Calculated properties

TiRh4Zn2Al (P4/mmm) was studied in PBEsol, where its lowest optical phonon at the zone centre (negative if imaginary) equals 119.5 cm⁻¹, its resistivity from phonons at 300 K (in the basal plane) equals 7.474 μΩ cm, its resistivity from phonons at 300 K (along c) equals 6.031 μΩ cm, its electron-phonon coupling constant λ equals 0.093 and its electrons' mean free path at 300 K equals 31.77 nm.
Ca1 O6 Sn1 Y2 (R3, no. 146) was studied in HSE06, where its calculated smallest direct gap equals 5.520 eV.
Within SG4, As1 Pd2 Si1 Sr1 (I4mm, no. 107) is found to have a formation energy of -0.82 eV per atom.
TaNbMoAu (F-43m) was studied in WC, where its density of states within about 0.2 eV of the Fermi level equals 0.840 states/eV per atom and its mean Fermi velocity equals 3.745 10⁵ m/s.
Within HSE06, Al4 In3 Sb7 (R3m, no. 160) is found to have a calculated smallest direct gap of 1.231 eV.
monoclinic indium tantalate was studied in optB88-vdW, where its calculated smallest direct gap equals 3.882 eV.
Within HSE06, Pd2 Pt1 V1 (P4/mmm, no. 123) (biaxially strained by -0.8% in the (100) plane) (remark: without LO-TO splitting) is found to have a highest zone-center phonon of 220 cm⁻¹.
Within PBEsol, Ge2 Hf1 O8 Zr1 (I4̄m2, no. 119) (+1.6% equibiaxial strain in (100), other strain components zero) is found to have a calculated smallest direct gap of 3.957 eV.
As4 Au2 Ba3 Zn2 (P3̄m1, no. 164) (+3% uniaxial deformation along [11̄00]) was studied in HSE06, where its energy relative to the unstrained cell equals 6.914 meV/atom and its uniaxial stress, positive in tension equals 2.631 GPa.
Within r2SCAN+D3(BJ)-ATM, YScGa2N4 (C2/m) (on the lattice of YScIn2N4) (remark: without LO-TO splitting) is found to have a highest zone-center phonon of 581 cm⁻¹.
alpha-vanadium pentoxide (+4.5% uniaxial deformation along [010]) was studied in HSE06 (remark: doubtful: it relaxed to a cell whose proportions differ from the given one's by over 8%), where its lowest optical phonon at the zone centre (negative if imaginary) equals 65.25 cm⁻¹.
Within r2SCAN, SrYAgTe3 (Cmcm) (on the lattice of BaYAgTe3) is found to have a calculated smallest direct gap of 1.399 eV.